First-principles data

compound  system  method  remark  result
substrate-free HfO2 film 6 cation layers thick, cut parallel to the (110) plane of the tetragonal P42/nmc crystal  indexed on a 3.6 × 3.6 × 5.2 Å cell, with 2 H2O taken up on each face per 26 Å² cell  one-shot HSE06 on r2SCAN+rVV10 orbitals and geometries  not checked against measurements; it may have no barrier to the lower form; sensitive to the arrangement of H; only metastable; the k-mesh can miss a band edge  energy from the valence band maximum to the vacuum level (average of both surfaces) 6.65 eV; χ (mean of both faces) 0.62 eV; calculated bandgap energy (counting any surface states) 6.03 eV
a free-standing (011) film of 8 cation layers cut from monoclinic (P21/c) ZrO2  with 1 HCl taken up on each face per 38 Å² cell  r2SCAN+rVV10  the same calculation in HSE06 missed its lab check; sensitive to the arrangement of H; the k-mesh can miss a band edge  IP (bulk VBM, average of both sides) 8.00 eV
freestanding (001)-oriented Hf0.5Zr0.5O2 thin film 6 cation layers thick, cut from the ferroelectric orthorhombic Pca2_1 phase  polar axis c, Hf and Zr in alternate planes, with 2 H2O taken up on each face and 1 × (H⁺ taken off on the positive face and H⁺ added on the negative face) per 26 Å² cell  one-shot HSE06 on r2SCAN+rVV10 orbitals and geometries  not checked against measurements; sensitive to the arrangement of H; the k-mesh can miss a band edge  ionization potential (IP) on the positive-polarization side 6.76 eV; IP (P⁻ surface) 6.22 eV; electron affinity (positive polarization face) 1.01 eV; P− surface electron affinity 0.47 eV; calculated bandgap energy (counting any surface states) 5.75 eV